BEEF-vdW run on TiSe2, arsenic-on-selenium substitution in a sheet, sublattice concentration 1/24 finished: computed energy of the lowest unoccupied state relative to the highest occupied state = 0.000 eV
r2SCAN run on Ba3SrNb2O9 [P-3m1], Re substituting for Nb, 16.7% Re (remark: doubtful: the run may have ended in a false, metastable or unconverged electronic or spin state) finished: computed energy of the lowest unoccupied state relative to the highest occupied state = 0.000 eV
EV93 run on α-WO3 [P4/ncc], silver-on-tungsten substitution, sublattice concentration 1/8 finished: computed energy of the lowest unoccupied state relative to the highest occupied state = 0.000 eV
PBEsol run on BaNb2O6 [Pbam], Ir substituting for Nb, 1 in 8 finished: computed energy of the lowest unoccupied state relative to the highest occupied state = 0.000 eV
r2SCAN run on Al4NP2As [Pmm2], neutral missing phosphorus atom (site 1 of 2), 32-atom simulation cell finished: computed energy of the lowest unoccupied state relative to the highest occupied state = 0.000 eV
HSE06 run on MgHfNi2Bi2 [Fdd2], neutral missing hafnium atom, 24-atom simulation cell finished: computed energy of the lowest unoccupied state relative to the highest occupied state = 0.000 eV
PBEsol run on SnGe14Si [R3m], neutral Ge vacancy (site 4 of 14), 48-atom cell (remark: doubtful: the moment doesn't fit the electron count, so bands are partly filled on this k-mesh) finished: computed energy of the lowest unoccupied state relative to the highest occupied state = 0.000 eV
vdW-DF2 run on Ta3Al2C [P4132], cadmium-on-aluminum substitution, doped with 12.5% cadmium finished: computed energy of the lowest unoccupied state relative to the highest occupied state = 0.000 eV